DFT results

PBE0-D3(BJ)//ωB97X-D3(BJ) predicts that the gas-phase electron-impact dissociative ionization PdF4 + e⁻ → F⁺ + PdF3 + 2e⁻ (remark: not checked against measurements) has a thermochemical reaction threshold ΔE(0 K) of 19.06 eV.

r²SCAN-D4//ωB97X-D3(BJ) gives the gas-phase dissociative ionization e⁻ + TaCl3Br → TaCl3⁺ + Br + 2 e⁻ (remark: not checked against measurements) a thermochemical reaction threshold ΔE(0 K) of 11.28 eV.

r²SCAN-D4//ωB97X-D3(BJ) gives the electron-impact fragmentation of TaCl(NH2) gas into the positive ion TaCl⁺ and the negative ion NH2⁻ (remark: not checked against measurements; a ground state's spin is unsure) a thermochemical reaction threshold ΔE(0 K) of 11.42 eV.

PBE0-D3(BJ)//ωB97X-D3(BJ) predicts that the gas-phase dissociative electron attachment e⁻ + C4F10 → n-C4F9⁻ + F (parent molecule: decafluorobutane) (remark: not checked against measurements) has a thermochemical reaction threshold ΔE(0 K) of 3.27 eV.

ωB97M-V//ωB97X-D3(BJ) gives the gas-phase dissociative ionization e⁻ + Cu(C2H4) → Cu + C2H4⁺ + 2 e⁻ (remark: not checked against measurements) a thermochemical reaction threshold ΔE(0 K) of 10.46 eV.

r²SCAN-D4//ωB97X-D3(BJ) gives the gas-phase dissociative ionization e⁻ + SiH3(SiMe3) → SiH3⁺ + SiMe3 + 2 e⁻ (remark: not checked against measurements) a thermochemical reaction threshold ΔE(0 K) of 11.44 eV.

PBE0-D3(BJ)//ωB97X-D3(BJ) gives the gas-phase dissociative electron attachment e⁻ + GeF2(NH2)2 → GeF2(NH2) + NH2⁻ (remark: not checked against measurements) a thermochemical reaction threshold ΔE(0 K) of 3.13 eV.

ωB97M-V//ωB97X-D3(BJ) gives the gas-phase dissociative ionization e⁻ + triaz → (CH3)2CHNN + NiPr⁺ (rearranged) + 2 e⁻ (parent molecule: the neutral radical of the 1,3-diisopropyltriazenido ligand) (remark: not checked against measurements) a thermochemical reaction threshold ΔE(0 K) of 8.07 eV.

r²SCAN-D4//ωB97X-D3(BJ) predicts that the gas-phase dissociative electron attachment e⁻ + InMe2(SiMe3) → InMe(SiMe3)⁻ + CH3 (remark: not checked against measurements) has a thermochemical reaction threshold ΔE(0 K) of 1.16 eV.

PBE0-D3(BJ)//ωB97X-D3(BJ) predicts that the gas-phase dissociative ionization e⁻ + EtCOMe → CH3CHC(O)CH3⁺ (rearranged) + H + 2 e⁻ (parent molecule: 2-butanone) has a thermochemical reaction threshold ΔE(0 K) of 10.66 eV.

ωB97M-V//ωB97X-D3(BJ) predicts that the F-loss channel forming Co(CO)⁻ in DEA to gaseous CoF(CO) (remark: not checked against measurements; spin-contaminated) has a thermochemical reaction threshold ΔE(0 K) of 4.91 eV.

ωB97M-V//ωB97X-D3(BJ) predicts that the gas-phase dissociative ionization e⁻ + Si(OH)3(OEt) → Si(OH)2(OEt)⁺ + OH + 2 e⁻ (remark: not checked against measurements) has a thermochemical reaction threshold ΔE(0 K) of 12.16 eV.

PBE0-D3(BJ)//ωB97X-D3(BJ) gives the gas-phase electron-impact dissociative ionization WO2H2 + e⁻ → H⁺ + WO2H + 2e⁻ (remark: not checked against measurements) a thermochemical reaction threshold ΔE(0 K) of 16.98 eV.

B2GP-PLYP-D3(BJ)//ωB97X-D3(BJ) gives the gas-phase dissociative ionization e⁻ + acac → CH3CCHC(O)CH3⁺ + O + 2 e⁻ (parent molecule: the neutral radical of the acetylacetonato ligand) (remark: not checked against measurements) a thermochemical reaction threshold ΔE(0 K) of 12.77 eV.

ωB97M-V//ωB97X-D3(BJ) predicts that the gas-phase ion-pair formation e⁻ + n-C3F7I → CF2ICF2⁻ (as loosely held pieces) + CF3⁺ + e⁻ (parent molecule: heptafluoro-1-iodopropane) (remark: not checked against measurements) has a thermochemical reaction threshold ΔE(0 K) of 9.66 eV.

PBE0-D3(BJ)//ωB97X-D3(BJ) gives the gas-phase electron-impact dissociative ionization AgCl(CO) + e⁻ → Cl⁺ + Ag(CO) + 2e⁻ (remark: not checked against measurements) a thermochemical reaction threshold ΔE(0 K) of 17.15 eV.